Computed values

Formula & System & Method & Remark & Result \\
\hline
Si–Si bond scission by OH⁻ in water for the silicon model cluster Si(SiH3)(OH)2–SiH3 & 1 M etchant, 4 more waters treated explicitly, associative channel & ωB97M-V/C-PCM//B3LYP-D4 & this method missed its lab check; in ωB97M-V/SMD it lies below a neighboring minimum, so is no barrier from that side & G_rel of the second TS (Si–Si bond rupture, 25 °C, zero at the isolated reactants) 7.0 kJ/mol \\
Si–Si bond scission by HF2⁻ in water for the silicon model cluster SiH2(SiH3)–SiH3 & no additional explicit waters, 1 M etchant, associative pathway & DLPNO-CCSD(T)/CBS//B3LYP-D4 plus ωB97M-V/SMD solvation & this method missed its lab check; in ωB97M-V/SMD it lies below a neighboring minimum, so is no barrier from that side; with so few waters the separated reactants lie too high, so the etchant seems too reactive & G_rel of the second TS (Si–Si bond rupture, 25 °C, zero at the isolated reactants) 78.7 kJ/mol; free energy of the H-transfer transition state TS3 relative to the isolated reactants at 25 °C 81.8 kJ/mol \\